Relaxed structures from a DFT study of Be on Ga's site at the threading edge (a-type) dislocation in GaN (P63mc)

They can include metastable forms and reference structures, such as a clean host or a free molecule. Learned potentials proposed many of the starting structures, and made any amorphous part.

The defect in the dipole's cell (BeGa339N340, charge -1), relaxed in r2SCAN:
680
Lattice="27.1054 0 -0.0001 1.511 27.6512 -0.0001 0 0 10.3674" pbc="T T T"
Ga 12.822 1.763 -0.001
Ga 2.552 1.929 -0.001
Ga 9.428 1.941 -0.001
Ga 4.118 4.732 0.001
Ga 7.867 4.749 0.002
Ga 17.977 9.814 0
Ga 14.914 9.947 0.002
Ga 11.897 10.131 0.002
Ga 16.504 12.7 0
Ga 13.506 12.899 0.002
Ga 10.528 13.124 0.002
Ga 4.446 13.267 0
Ga 7.512 13.286 0.001
Ga 15.091 15.667 0.002
Ga 12.087 15.863 0.004
Ga 2.882 15.974 0.001
Ga 9.047 16.013 0.004
Ga 5.963 16.054 0.002
Ga 19.734 18.089 0
Ga 16.774 18.411 0.003
Ga 13.72 18.601 0.004
Ga 10.631 18.743 0.004
Ga 4.363 18.791 0.001
Ga 7.504 18.811 0.003
Ga 12.348 21.441 0
Ga 9.12 21.536 0.001
Ga 5.889 21.551 0
Ga 17.538 23.882 0.001
Ga 24.53 23.887 -0.001
Ga 14.152 24.068 -0.001
Ga 10.812 24.22 -0.001
Ga 7.506 24.278 -0.001
Ga 15.946 26.653 0
Ga 26.132 26.652 -0.001
Ga 2.438 26.835 -0.001
Ga 12.558 26.831 0
N 22.475 18.095 1.736
N 17.976 9.815 1.946
N 21.077 9.778 1.943
N 24.17 9.858 1.942
N 14.905 9.954 1.949
N 11.877 10.144 1.948
N 27.209 10.055 1.942
N 3.034 10.375 1.925
N 8.942 10.416 1.927
N 5.987 10.649 1.903
N 19.524 12.56 1.934
N 22.572 12.58 1.93
N 16.502 12.704 1.942
N 25.58 12.778 1.934
N 13.508 12.915 1.947
N 1.435 13.067 1.936
N 10.532 13.134 1.941
N 4.437 13.292 1.931
N 7.526 13.313 1.933
N 21.033 15.284 1.906
N 18.046 15.427 1.93
N 24.019 15.469 1.915
N 15.083 15.684 1.945
N 26.971 15.784 1.935
N 12.088 15.878 1.946
N 2.884 15.988 1.939
N 9.057 16.029 1.943
N 5.968 16.067 1.942
N 19.568 18.111 1.909
N 16.696 18.437 1.94
N 25.357 18.502 1.929
N 13.688 18.618 1.946
N 1.276 18.691 1.939
N 4.378 18.797 1.945
N 7.509 18.817 1.948
N 10.624 18.754 1.948
N 18.591 21.153 1.925
N 23.463 21.162 1.906
N 15.497 21.295 1.949
N 26.578 21.339 1.943
N 2.676 21.479 1.95
N 19.521 1.528 1.963
N 16.193 1.585 1.965
N 22.856 1.571 1.964
N 12.819 1.743 1.965
N 26.248 1.722 1.964
N 2.559 1.906 1.967
N 9.422 1.921 1.968
N 5.994 2.083 1.974
N 17.882 4.276 1.96
N 21.164 4.262 1.959
N 24.472 4.333 1.96
N 14.587 4.369 1.962
N 0.729 4.492 1.964
N 11.243 4.532 1.965
N 4.167 4.704 1.973
N 7.818 4.723 1.974
N 19.524 7.008 1.953
N 22.733 7.029 1.953
N 16.322 7.073 1.955
N 25.954 7.143 1.954
N 13.12 7.211 1.957
N 2.091 7.359 1.953
N 9.892 7.41 1.955
N 5.21 7.794 1.953
N 6.779 7.804 1.954
N 12.319 21.443 1.953
N 5.898 21.546 1.953
N 9.115 21.533 1.954
N 21.029 23.632 1.976
N 17.515 23.881 1.966
N 24.551 23.888 1.964
N 14.139 24.057 1.961
N 27.954 24.077 1.958
N 4.197 24.218 1.959
N 10.81 24.206 1.961
N 7.507 24.264 1.961
N 19.352 26.457 1.968
N 22.713 26.456 1.967
N 15.942 26.633 1.965
N 26.137 26.63 1.964
N 2.441 26.809 1.963
N 12.556 26.81 1.964
N 5.831 26.963 1.966
N 9.18 26.963 1.967
Ga 22.15 19.88 2.38
Ga 21.066 17.102 2.518
Ga 23.966 17.307 2.525
Ga 19.927 19.932 2.49
Ga 17.852 0.666 2.59
Ga 21.192 0.664 2.589
Ga 14.474 0.821 2.592
Ga 24.582 0.815 2.591
Ga 0.885 0.994 2.593
Ga 11.086 0.998 2.593
Ga 4.306 1.165 2.591
Ga 7.681 1.167 2.591
Ga 16.219 3.434 2.591
Ga 19.521 3.376 2.591
Ga 22.83 3.418 2.591
Ga 12.882 3.584 2.592
Ga 26.183 3.56 2.592
Ga 2.48 3.747 2.596
Ga 9.499 3.765 2.597
Ga 5.994 3.962 2.598
Ga 17.909 6.121 2.592
Ga 21.135 6.106 2.591
Ga 14.687 6.215 2.592
Ga 24.373 6.175 2.591
Ga 0.526 6.33 2.591
Ga 11.45 6.375 2.592
Ga 3.815 6.53 2.593
Ga 8.174 6.551 2.595
Ga 19.52 8.85 2.593
Ga 16.403 8.917 2.595
Ga 22.649 8.87 2.592
Ga 25.755 8.983 2.594
Ga 13.325 9.057 2.597
Ga 1.696 9.188 2.596
Ga 10.291 9.245 2.599
Ga 4.608 9.553 2.591
Ga 7.377 9.569 2.592
Ga 21.058 11.612 2.588
Ga 17.982 11.651 2.593
Ga 24.129 11.696 2.588
Ga 14.948 11.8 2.595
Ga 27.145 11.902 2.589
Ga 11.947 11.997 2.595
Ga 3.002 12.199 2.592
Ga 8.972 12.24 2.594
Ga 5.985 12.406 2.593
Ga 19.518 14.383 2.586
Ga 22.572 14.405 2.578
Ga 16.505 14.54 2.591
Ga 25.569 14.617 2.581
Ga 13.528 14.766 2.594
Ga 1.428 14.902 2.589
Ga 10.531 14.968 2.595
Ga 4.441 15.098 2.594
Ga 7.505 15.119 2.596
Ga 18.071 17.246 2.586
Ga 15.14 17.531 2.592
Ga 26.914 17.621 2.584
Ga 12.121 17.717 2.593
Ga 2.849 17.812 2.59
Ga 5.947 17.889 2.593
Ga 9.053 17.854 2.594
Ga 16.995 20.256 2.584
Ga 25.071 20.306 2.577
Ga 13.867 20.449 2.586
Ga 28.213 20.512 2.582
Ga 4.302 20.624 2.588
Ga 7.503 20.646 2.59
Ga 10.696 20.584 2.59
Ga 19.165 22.901 2.587
Ga 22.899 22.896 2.582
Ga 15.77 23.112 2.583
Ga 26.31 23.147 2.58
Ga 2.556 23.305 2.585
Ga 12.438 23.273 2.587
Ga 5.862 23.379 2.589
Ga 9.146 23.367 2.589
Ga 21.033 25.531 2.584
Ga 17.603 25.711 2.589
Ga 24.467 25.715 2.588
Ga 14.21 25.889 2.59
Ga 27.881 25.903 2.589
Ga 10.839 26.046 2.59
Ga 4.164 26.056 2.59
Ga 7.505 26.106 2.59
N 17.912 6.124 4.546
N 21.128 6.111 4.545
N 14.71 6.214 4.546
N 24.348 6.179 4.544
N 0.446 6.32 4.541
N 11.534 6.362 4.543
N 3.56 6.488 4.522
N 8.437 6.507 4.524
N 19.516 8.841 4.538
N 16.404 8.905 4.539
N 22.643 8.861 4.536
N 13.341 9.04 4.539
N 25.741 8.968 4.535
N 1.66 9.166 4.532
N 10.333 9.221 4.536
N 4.537 9.536 4.504
N 7.452 9.553 4.505
N 17.97 11.631 4.532
N 21.056 11.593 4.528
N 24.139 11.673 4.527
N 14.939 11.781 4.537
N 27.155 11.882 4.531
N 11.943 11.976 4.539
N 3.002 12.191 4.524
N 8.979 12.232 4.527
N 5.988 12.369 4.514
N 19.502 14.349 4.519
N 22.588 14.371 4.512
N 16.495 14.525 4.531
N 25.586 14.598 4.522
N 13.519 14.745 4.539
N 1.442 14.887 4.528
N 10.524 14.956 4.536
N 4.451 15.081 4.529
N 7.499 15.101 4.531
N 21.041 17.012 4.45
N 18.089 17.243 4.516
N 23.984 17.29 4.469
N 15.153 17.516 4.538
N 26.915 17.608 4.529
N 12.123 17.706 4.541
N 2.852 17.804 4.535
N 9.05 17.845 4.54
N 5.947 17.883 4.538
N 20.256 19.855 4.522
N 21.821 19.855 4.494
N 17.139 20.248 4.543
N 24.934 20.302 4.535
N 13.909 20.447 4.548
N 28.176 20.517 4.541
N 4.293 20.63 4.544
N 10.706 20.586 4.547
N 7.503 20.651 4.546
N 26.294 23.167 4.55
N 2.553 23.326 4.55
N 17.847 0.693 4.557
N 21.196 0.693 4.557
N 14.472 0.846 4.556
N 24.583 0.845 4.555
N 0.885 1.024 4.557
N 11.086 1.023 4.558
N 4.312 1.2 4.562
N 7.676 1.199 4.562
N 19.519 3.393 4.552
N 22.828 3.438 4.552
N 16.218 3.451 4.553
N 12.889 3.599 4.554
N 26.176 3.58 4.553
N 2.469 3.761 4.561
N 9.513 3.776 4.562
N 5.995 4.022 4.574
N 19.211 22.934 4.56
N 22.854 22.947 4.556
N 15.786 23.125 4.554
N 12.442 23.289 4.553
N 5.862 23.396 4.551
N 9.146 23.382 4.552
N 21.032 25.574 4.562
N 17.606 25.735 4.558
N 24.464 25.747 4.556
N 14.21 25.914 4.556
N 27.88 25.934 4.554
N 4.169 26.086 4.556
N 7.505 26.129 4.555
N 10.835 26.072 4.557
Ga 4.882 7.713 5.088
Ga 7.109 7.727 5.089
Ga 19.522 1.548 5.181
Ga 16.191 1.608 5.182
Ga 22.858 1.597 5.181
Ga 26.244 1.747 5.182
Ga 12.822 1.764 5.183
Ga 2.552 1.929 5.183
Ga 9.428 1.941 5.183
Ga 5.994 2.116 5.18
Ga 17.883 4.29 5.181
Ga 21.162 4.278 5.181
Ga 14.594 4.383 5.18
Ga 24.464 4.351 5.18
Ga 0.708 4.506 5.178
Ga 11.264 4.542 5.178
Ga 4.119 4.732 5.185
Ga 7.867 4.749 5.186
Ga 19.523 7.014 5.182
Ga 22.719 7.037 5.18
Ga 16.335 7.076 5.182
Ga 25.909 7.147 5.179
Ga 13.168 7.209 5.18
Ga 1.943 7.352 5.18
Ga 10.043 7.399 5.181
Ga 17.976 9.811 5.185
Ga 21.075 9.777 5.183
Ga 14.913 9.946 5.185
Ga 24.163 9.856 5.183
Ga 27.191 10.05 5.183
Ga 11.896 10.131 5.186
Ga 3.009 10.376 5.179
Ga 8.968 10.415 5.182
Ga 5.988 10.574 5.17
Ga 19.523 12.55 5.183
Ga 22.579 12.574 5.179
Ga 16.501 12.697 5.185
Ga 25.582 12.774 5.179
Ga 13.505 12.898 5.186
Ga 1.438 13.06 5.181
Ga 10.528 13.124 5.186
Ga 4.448 13.266 5.183
Ga 7.513 13.286 5.185
Ga 21.042 15.273 5.173
Ga 18.06 15.425 5.183
Ga 24.012 15.485 5.169
Ga 15.086 15.666 5.185
Ga 26.971 15.77 5.179
Ga 12.084 15.863 5.188
Ga 2.888 15.973 5.184
Ga 9.047 16.013 5.188
Ga 5.965 16.054 5.186
Ga 19.667 18.088 5.172
Ga 22.413 18.108 5.154
Ga 16.748 18.413 5.19
Ga 25.307 18.469 5.176
Ga 13.711 18.602 5.188
Ga 1.257 18.679 5.185
Ga 10.628 18.744 5.188
Ga 4.37 18.792 5.186
Ga 7.505 18.812 5.187
Ga 18.87 21.099 5.181
Ga 23.189 21.106 5.17
Ga 15.588 21.279 5.182
Ga 26.489 21.324 5.175
Ga 12.346 21.442 5.184
Ga 2.647 21.482 5.18
Ga 9.12 21.536 5.184
Ga 5.889 21.552 5.183
Ga 21.036 23.687 5.182
Ga 17.535 23.886 5.186
Ga 24.534 23.898 5.183
Ga 14.151 24.069 5.183
Ga 27.94 24.092 5.181
Ga 4.192 24.236 5.182
Ga 10.812 24.22 5.183
Ga 7.506 24.278 5.183
Ga 19.349 26.485 5.18
Ga 22.718 26.486 5.18
Ga 15.946 26.654 5.184
Ga 26.133 26.655 5.183
Ga 2.438 26.835 5.183
Ga 12.557 26.832 5.184
Ga 5.832 26.987 5.182
Ga 9.177 26.985 5.182
N 22.489 18.122 7.05
N 19.521 1.529 7.147
N 16.193 1.585 7.148
N 22.857 1.572 7.147
N 12.819 1.743 7.149
N 26.248 1.722 7.147
N 17.882 4.277 7.144
N 21.164 4.263 7.143
N 24.472 4.333 7.144
N 14.587 4.37 7.146
N 0.729 4.492 7.147
N 11.243 4.532 7.149
N 19.524 7.009 7.137
N 22.733 7.03 7.137
N 16.323 7.074 7.139
N 25.954 7.144 7.138
N 13.12 7.211 7.141
N 2.091 7.359 7.137
N 9.892 7.411 7.139
N 5.21 7.794 7.137
N 6.78 7.804 7.138
N 17.977 9.817 7.13
N 21.077 9.78 7.127
N 24.169 9.86 7.126
N 14.906 9.955 7.133
N 11.877 10.144 7.132
N 27.209 10.056 7.126
N 3.034 10.375 7.109
N 8.942 10.417 7.111
N 5.987 10.649 7.087
N 19.527 12.564 7.118
N 22.572 12.584 7.112
N 16.504 12.706 7.126
N 25.579 12.781 7.119
N 13.509 12.915 7.131
N 1.434 13.067 7.119
N 10.533 13.135 7.125
N 4.437 13.292 7.115
N 7.526 13.313 7.117
N 21.038 15.309 7.095
N 18.05 15.432 7.114
N 24.019 15.486 7.103
N 15.086 15.684 7.129
N 26.972 15.783 7.118
N 12.089 15.878 7.13
N 2.884 15.988 7.123
N 9.058 16.029 7.127
N 5.968 16.067 7.126
N 19.592 18.112 7.086
N 16.704 18.437 7.126
N 25.351 18.492 7.112
N 13.692 18.617 7.131
N 1.276 18.691 7.125
N 4.378 18.797 7.13
N 7.509 18.817 7.132
N 10.626 18.754 7.132
N 18.6 21.148 7.108
N 23.464 21.161 7.098
N 15.5 21.294 7.133
N 26.582 21.34 7.123
N 12.321 21.442 7.137
N 2.677 21.479 7.133
N 5.898 21.546 7.137
N 9.116 21.532 7.138
N 24.553 23.89 7.147
N 14.14 24.057 7.144
N 27.954 24.077 7.142
N 4.198 24.218 7.143
N 10.81 24.206 7.145
N 7.508 24.264 7.144
N 15.942 26.633 7.149
N 26.138 26.63 7.148
N 2.441 26.809 7.147
N 12.556 26.81 7.148
N 5.831 26.963 7.15
N 2.559 1.906 7.151
N 9.422 1.921 7.152
N 5.994 2.083 7.158
N 4.167 4.705 7.157
N 7.818 4.723 7.158
N 21.03 23.635 7.158
N 17.516 23.88 7.15
N 19.352 26.457 7.152
N 22.714 26.457 7.151
N 9.181 26.963 7.15
Ga 19.947 19.939 7.681
Ga 22.173 19.91 7.727
Ga 17.852 0.666 7.774
Ga 21.192 0.664 7.773
Ga 14.474 0.821 7.776
Ga 24.582 0.815 7.775
Ga 0.885 0.994 7.777
Ga 11.087 0.998 7.777
Ga 4.306 1.165 7.774
Ga 7.681 1.167 7.775
Ga 16.219 3.434 7.775
Ga 19.521 3.377 7.775
Ga 22.83 3.418 7.775
Ga 12.883 3.584 7.776
Ga 26.183 3.56 7.776
Ga 2.48 3.747 7.78
Ga 9.499 3.765 7.781
Ga 5.994 3.963 7.781
Ga 17.909 6.122 7.776
Ga 21.135 6.106 7.775
Ga 14.687 6.215 7.776
Ga 24.373 6.176 7.775
Ga 0.526 6.331 7.774
Ga 11.45 6.375 7.776
Ga 3.815 6.53 7.777
Ga 8.174 6.551 7.778
Ga 16.404 8.918 7.779
Ga 19.521 8.851 7.777
Ga 22.649 8.871 7.776
Ga 25.754 8.984 7.778
Ga 13.325 9.057 7.781
Ga 1.696 9.189 7.78
Ga 10.292 9.245 7.782
Ga 4.608 9.553 7.775
Ga 7.377 9.569 7.775
Ga 21.059 11.614 7.774
Ga 17.984 11.655 7.778
Ga 24.128 11.698 7.774
Ga 14.949 11.801 7.779
Ga 27.144 11.903 7.775
Ga 11.948 11.998 7.778
Ga 3.002 12.199 7.776
Ga 8.973 12.24 7.778
Ga 5.985 12.406 7.777
Ga 19.523 14.389 7.771
Ga 22.573 14.41 7.764
Ga 16.509 14.543 7.777
Ga 25.568 14.62 7.77
Ga 13.53 14.766 7.777
Ga 1.428 14.901 7.774
Ga 10.531 14.968 7.778
Ga 4.441 15.098 7.778
Ga 7.505 15.119 7.779
Ga 21.063 17.108 7.798
Ga 18.086 17.254 7.774
Ga 23.983 17.304 7.808
Ga 15.146 17.531 7.778
Ga 26.915 17.62 7.775
Ga 12.123 17.717 7.778
Ga 2.849 17.811 7.777
Ga 5.947 17.888 7.777
Ga 9.054 17.854 7.778
Ga 17.001 20.257 7.771
Ga 25.08 20.306 7.76
Ga 13.87 20.449 7.771
Ga 28.216 20.513 7.768
Ga 4.303 20.624 7.772
Ga 7.504 20.646 7.774
Ga 10.697 20.584 7.774
Ga 19.168 22.9 7.773
Ga 22.902 22.902 7.772
Ga 15.771 23.111 7.768
Ga 26.311 23.146 7.766
Ga 2.557 23.305 7.77
Ga 12.439 23.273 7.771
Ga 5.862 23.379 7.772
Ga 9.146 23.366 7.773
Ga 21.033 25.532 7.769
Ga 17.603 25.71 7.773
Ga 24.468 25.716 7.773
Ga 14.21 25.889 7.774
Ga 27.881 25.904 7.773
Ga 10.839 26.046 7.774
Ga 4.165 26.056 7.773
Ga 7.505 26.106 7.774
N 17.847 0.692 9.741
N 21.196 0.692 9.741
N 14.473 0.846 9.74
N 24.582 0.844 9.739
N 0.885 1.024 9.741
N 11.087 1.023 9.742
N 4.312 1.2 9.746
N 7.676 1.199 9.746
N 19.52 3.393 9.736
N 22.828 3.438 9.736
N 16.218 3.45 9.737
N 12.89 3.599 9.738
N 26.176 3.579 9.737
N 2.468 3.762 9.745
N 9.513 3.776 9.746
N 17.912 6.125 9.73
N 21.128 6.111 9.729
N 14.711 6.215 9.729
N 24.348 6.179 9.727
N 0.446 6.321 9.725
N 11.534 6.362 9.727
N 3.559 6.488 9.706
N 8.437 6.508 9.708
N 19.517 8.841 9.722
N 16.405 8.906 9.723
N 22.643 8.861 9.72
N 13.342 9.041 9.723
N 25.74 8.968 9.718
N 1.658 9.168 9.716
N 10.333 9.221 9.719
N 4.536 9.537 9.688
N 7.452 9.553 9.689
N 17.974 11.635 9.717
N 21.057 11.594 9.712
N 24.138 11.674 9.711
N 14.942 11.783 9.721
N 27.148 11.888 9.715
N 11.944 11.977 9.723
N 2.998 12.193 9.708
N 8.979 12.233 9.711
N 5.987 12.37 9.698
N 19.513 14.359 9.7
N 22.589 14.368 9.691
N 16.503 14.529 9.715
N 25.567 14.615 9.707
N 13.522 14.746 9.723
N 1.433 14.891 9.713
N 10.525 14.956 9.72
N 4.447 15.082 9.713
N 7.499 15.102 9.715
N 21.144 17.057 9.703
N 18.127 17.25 9.701
N 23.866 17.344 9.719
N 15.168 17.517 9.723
N 26.881 17.615 9.716
N 12.128 17.706 9.725
N 2.84 17.805 9.72
N 9.051 17.846 9.724
N 5.943 17.883 9.722
N 21.862 19.742 9.743
N 20.282 19.843 9.726
N 17.147 20.249 9.727
N 24.945 20.311 9.71
N 13.913 20.447 9.732
N 28.176 20.518 9.726
N 4.292 20.63 9.728
N 10.707 20.586 9.731
N 7.503 20.651 9.73
N 19.213 22.931 9.744
N 22.85 22.931 9.741
N 15.788 23.124 9.738
N 26.295 23.167 9.734
N 2.553 23.325 9.734
N 12.443 23.288 9.737
N 5.862 23.396 9.734
N 9.146 23.381 9.735
N 21.033 25.571 9.747
N 17.607 25.733 9.742
N 24.463 25.741 9.741
N 14.21 25.913 9.74
N 27.881 25.934 9.738
N 4.169 26.086 9.739
N 7.505 26.129 9.739
N 10.835 26.072 9.74
N 5.995 4.022 9.758
Ga 4.882 7.714 10.271
Ga 7.109 7.728 10.272
Ga 21.058 15.3 10.349
Ga 23.983 15.529 10.347
Be 22.391 18.023 10.333
Ga 23.186 21.063 10.339
Ga 19.522 1.548 10.365
Ga 16.192 1.607 10.366
Ga 22.858 1.597 10.365
Ga 26.244 1.747 10.366
Ga 5.994 2.116 10.364
Ga 17.883 4.29 10.365
Ga 21.162 4.278 10.365
Ga 14.594 4.383 10.364
Ga 24.464 4.351 10.363
Ga 0.707 4.506 10.362
Ga 11.264 4.542 10.362
Ga 19.523 7.015 10.365
Ga 22.719 7.037 10.364
Ga 16.336 7.077 10.365
Ga 25.908 7.148 10.362
Ga 13.168 7.209 10.364
Ga 1.942 7.354 10.363
Ga 10.043 7.399 10.365
Ga 21.075 9.779 10.366
Ga 24.163 9.857 10.366
Ga 27.188 10.054 10.366
Ga 3.008 10.377 10.363
Ga 8.968 10.415 10.365
Ga 5.987 10.574 10.353
Ga 19.528 12.56 10.365
Ga 22.579 12.58 10.363
Ga 25.574 12.788 10.361
Ga 1.435 13.063 10.365
Ga 18.071 15.434 10.364
Ga 26.958 15.777 10.361
Ga 25.238 18.471 10.36
Ga 1.235 18.677 10.366
Ga 18.889 21.088 10.364
Ga 15.594 21.277 10.365
Ga 26.488 21.322 10.36
Ga 2.646 21.48 10.364
Ga 21.039 23.68 10.365
Ga 27.939 24.091 10.364
Ga 4.192 24.235 10.365
Ga 19.35 26.483 10.364
Ga 22.718 26.484 10.363
Ga 5.832 26.987 10.366
Ga 9.177 26.985 10.366
